Simulation summary

When a (100) film of CaMn2NP (about 7 Å thick (on the ordered crystal's own axes)) is calculated with HSE12s, the magnetic moment is 1.4 μB per atom.
When a (110)-oriented Co₃Zn surface (space group P4/mmm, No. 123) (thickness t = 7.1 Å) is calculated with PBEsol, the magnetic moment is 1.2 μB per atom.
When a 2D form of Mn₂NiO₈ (space group P3̄, No. 147) (2-layer) is calculated with HISS, the magnetic moment is 0.2 μB per atom.
We ran r2SCAN on the (010) surface of VO2 (space group P-1) (5.0 Å film) and found that its magnetic moment is 0.3 μB per atom.
When a (112̄0)-oriented RuNi₂Cu surface (space group R3m, No. 160) (thickness t = 7.7 Å) is calculated with r2SCAN (remark: doubtful), the magnetic moment is 0.7 μB per atom.
When a (010)-oriented HfVO₄ surface (space group P2₁/c, No. 14) (thickness t = 7.7 Å) is calculated with HISS, the magnetic moment is 0.2 μB per atom.
We ran GAM on K₄FeOsRu₂O₁₂ (space group R3m, No. 160) (remark: doubtful) and found that its magnetic moment is 0.3 μB per atom.
We ran PBEsol on a (110)-oriented CrNiN₂ surface (space group I4̄2d, No. 122) (thickness t = 6.1 Å) and found that its magnetic moment is 0.0 μB per atom.